We ran HSE06 on tetragonal PdSi (space group No. 129) and found that its density of states within about 0.2 eV of the Fermi energy is 0.190 states/eV per atom and its Fermi velocity averaged over the Fermi surface is 8.950 10⁵ m/s.
When hexagonal SnAg4In3 (space group No. 187) is calculated with MS-B86bl (remark: doubtful), the density of states within about 0.2 eV of the Fermi energy is 0.438 states/eV per atom.
We ran r2SCAN on cubic ordered Sn0.375Ge0.625 (space group No. 215) and found that its density of states within about 0.2 eV of the Fermi energy is 0.059 states/eV per atom.
When cubic ordered Sn0.75Ge0.25 (space group No. 225) is calculated with WC (remark: doubtful: the k-mesh, or the interpolation on it, may be too coarse), the density of states within about 0.2 eV of the Fermi energy is 0.535 states/eV per atom and the Fermi velocity averaged over the Fermi surface is 12.13 10⁵ m/s.
When tetragonal CaAuSi (space group No. 129) (cell parameters taken from CaRhSi) is calculated with GAM, the density of states within about 0.2 eV of the Fermi energy is 0.499 states/eV per atom.
We ran WC on ZrPtZnIn (space group F-43m) and found that its density of states within about 0.2 eV of the Fermi energy is 0.421 states/eV per atom and its Fermi velocity averaged over the Fermi surface is 5.554 10⁵ m/s.
When tetragonal Ti2Au3Ag (space group No. 99) (cell parameters taken from Sc2Au3Ag) is calculated with LDA, the density of states within about 0.2 eV of the Fermi energy is 0.838 states/eV per atom, the DOS spin polarization near EF is 15.86 % and the maximum spin magnetic moment on a single atom is 0.243 μ_B.
When Y2SbO2 (space group I4/mmm) is calculated with HSE06, the density of states within about 0.2 eV of the Fermi energy is 0.111 states/eV per atom.
We ran r2SCAN on NaBaTi2O6 (space group P4/mmm) and found that its density of states within about 0.2 eV of the Fermi energy is 0.494 states/eV per atom.
When WFe3Si2 (space group P4/mmm) (+1.5% uniaxial strain along [100]) is calculated with PBEsol, the density of states within about 0.2 eV of the Fermi energy is 0.511 states/eV per atom, the E_strain is 3.144 meV per atom and the uniaxial tensile stress (negative in compression) is 6.129 GPa.
We ran PBEsol on AuBe5-type ZrNi5 (space group F-43m) and found that its density of states within about 0.2 eV of the Fermi energy is 1.193 states/eV per atom, its DOS spin polarization near EF is -17.45 % and its maximum spin magnetic moment on a single atom is 0.221 μ_B.
When orthorhombic PdSn2 (space group No. 58) is calculated with PBEsol, the density of states within about 0.2 eV of the Fermi energy is 0.390 states/eV per atom, the isotropic shear modulus μ (Hill approximation) is 32.80 GPa, the aggregate Young's modulus Y (VRH) is 87.66 GPa, the direction-averaged Drude plasma frequency is 5.784 eV, the directionally averaged resistivity–mean free path product is 12.96 10⁻¹⁶ Ω m² and the Poisson's ratio (Voigt–Reuss–Hill average) is 0.337.